DFT results

According to HSE06, In on Ge's site next to a vacancy of Ge in diamond-cubic Ge (Fd-3m) (at the measured lattice, charge 0, spin 1/2, about C2h symmetry, nucleus: Ge with 4 Ge at 2.45 to 2.46 Å, 6.34 Å from the atom with the most spin, mean of 2 alike) (remark: probably depends on the cell's size; sensitive to the k-mesh; the isotropic part lacks core polarization) has a principal HFCC A(⁷³Ge), smallest in magnitude of -6.57 MHz, a ⁷³Ge principal hyperfine coupling constant of intermediate magnitude of -6.58 MHz and a ⁷³Ge A-tensor eigenvalue of largest magnitude of -7.27 MHz.

At the HSE06 level, a zinc-on-silicon substitution in zinc-blende Si0.5Ge0.5 (#216) (an ordered alloy, charge -1, spin 1/2, about Cs symmetry, nucleus: Ge with 4 Si at 2.40 to 2.41 Å, 3.89 Å from the atom with the most spin) (remark: probably depends on the cell's size; the isotropic part lacks core polarization) shows a principal HFCC A(⁷³Ge), smallest in magnitude of -1.65 MHz, a ⁷³Ge principal hyperfine coupling constant of intermediate magnitude of -1.78 MHz and a ⁷³Ge A-tensor eigenvalue of largest magnitude of -7.71 MHz.